First-principles data

Calculations on tetragonal ZrGeO$_4$ (I$\bar{4}$m2) (+4.5% (110) biaxial strain) with rigid-ion Morse (force field) (remark: doubtful: it relaxed to a cell whose proportions differ from the given one's by over 8%) yield an energy relative to the unstrained structure of 42.03 meV per atom and a mean in-plane normal stress in the tension-positive convention of 11.87 GPa. With Tersoff (force field), we obtain for monoclinic ordered Ge$_{0.3}$Si$_{0.7}$ (Cm) (-1% (100) biaxial strain) an energy relative to the unstrained structure of 2.472 meV per atom and a mean in-plane normal stress in the tension-positive convention of -1.929 GPa.